Simulation summary

InGaZnO4 quenched into the amorphous state at 270 K ps⁻¹, O atom (bonded to 1 In and 2 Ga; 2.64 Å from the defect) at an O vacancy holding one H (charge -1; as H on metal; the missing O was bonded to 2 In and 2 Ga; nearest metals Ga at 2.1 Å, In at 2.4 Å, Ga at 2.4 Å, In at 2.8 Å and In at 3.2 Å) by r²SCAN (remark: not checked against measurements; a learned potential made the glass; it may ionize in a larger cell; metals trap two of the electrons, and in HSE06 such forms are almost never as stable as charge +1; includes a lasting rearrangement of the glass; without the cell's charged background, about 0.2 eV higher per unit of positive charge; with the core hole its sign may differ) → initial-state O 1s core-level binding energy shift relative to the O average in the defect-free film -0.04 eV, initial-state O 1s core-level shift (CLS) from the same atom's binding energy in the pristine structure 0.04 eV